Simulation summary

According to PBE0, ordered Sc0.5Al0.5N (space group P-4m2, tetragonal) has a calculated VBM–CBM gap of 4.14 eV. At the LDA level, KLiSe (space group P4/nmm) (-0.75% biaxial strain in the (110) plane) shows a calculated VBM–CBM gap of 2.44 eV. At the PW91 level, ordered Sn0.5Ge0.5O2 (space group I-4m2, tetragonal) (-4.5% biaxial strain in the (100) plane) shows a calculated VBM–CBM gap of 1.89 eV. According to LDA, Cu2O (space group Pn-3m) has a calculated VBM–CBM gap of 0.52 eV. Experimentally, Cu2O (Pn-3m) has a band gap of 2.16 eV. At the PBEsol+D3(BJ) level, AlAs (space group F-43m, cubic) (on the lattice of AlP) shows a calculated VBM–CBM gap of 1.08 eV. Measurements on unstrained AlAs (cubic, F-43m) find a band gap of 2.16 eV (indirect). According to HSE06, As2CdO6 (space group P-31m, trigonal) has a calculated VBM–CBM gap of 3.80 eV. At the RPBE level, Mg2S4Si (space group Fd-3m, cubic) shows a calculated VBM–CBM gap of 1.31 eV. According to HSE06, LT-GePtTi (at 12 GPa) has a calculated VBM–CBM gap of 1.79 eV.